DD-RSH-CAM run on zinc-blende BP (space group F-43m), vanadium (V, which isn't a vacancy) on B's site (remark: this method missed its lab check) finished: only stable charge = 0.00 e
r2SCAN+rVV10 with HSE06 band edges run on alpha-GeSe (space group Pnma), substitutional calcium impurity at the germanium site finished: only stable charge = 0.00 e
r2SCAN+rVV10 with HSE06 band edges run on alpha-MoTe2, platinum interstitial (remark: a lower state may be missing; a further charge may be stable) finished: only stable charge = 0.00 e
HSE06 run on ordered In0.25Al0.75As (space group P-43m), substitutional boron impurity at the aluminum site, chemically ordered alloy finished: only stable charge = 0.00 e
DD-RSH-CAM run on ζ-Nb2O5, substitutional tantalum impurity at the niobium site (remark: a further charge may be stable) finished: only stable charge = 0.00 e
DD-RSH-CAM run on BiSbTe3 (space group P2/m), substitutional arsenic impurity at the antimony site, chemically ordered alloy (remark: this method missed its lab check) finished: only stable charge = 0.00 e
DD-RSH-CAM run on ordered Ga0.5Al0.5Sb (space group P-4m2), substitutional niobium impurity at the aluminum site, chemically ordered alloy finished: only stable charge = 0.00 e
r2SCAN+rVV10 with HSE06 band edges run on ordered Mg0.75Cd0.25Te (space group P-43m), substitutional selenium impurity at the tellurium site, chemically ordered alloy finished: only stable charge = 0.00 e
r2SCAN with HSE06 band edges run on ordered inverse spinel SnZn2O4 (space group P4122), substitutional magnesium impurity at the zinc site, lattice site of multiplicity 4 and Wyckoff letter a, bonded to 6 O, bond lengths averaging 2.13 Å finished: only stable charge = 0.00 e
r2SCAN with HSE06 band edges run on ordered Ga0.875Al0.125As (space group F-43m), palladium interstitial, chemically ordered alloy (remark: a lower state may be missing; a further charge may be stable) finished: only stable charge = 0.00 e
DD-RSH-CAM run on ordered AlSb0.75As0.25 (space group P-43m), substitutional phosphorus impurity at the antimony site, chemically ordered alloy finished: only stable charge = 0.00 e
DD-RSH-CAM run on stibnite Sb2S3 (space group Pnma), lithium interstitial (remark: the carriers may be the host's own; a lower state may be missing; a further charge may be stable; this method missed its lab check) finished: only stable charge = 1 e
r2SCAN+rVV10 with HSE06 band edges run on Ge4Se3S (space group P-1), interstitial Na, an ordered alloy (remark: the carriers may be the host's own; a lower state may be missing; a further charge may be stable) finished: only stable charge = 1 e
DD-RSH-CAM run on InAlP2 (space group P-4m2), Ce on Al's site (remark: not checked against measurements) finished: only stable charge = 0.00 e
HSE06 run on α-Bi2Se3, substitutional boron impurity at the bismuth site (remark: a further charge may be stable; this method missed its lab check) finished: only stable charge = 0.00 e
r2SCAN with HSE06 band edges run on ordered In0.25Al0.75P (space group P-43m), substitutional gallium impurity at the indium site, chemically ordered alloy finished: only stable charge = 0.00 e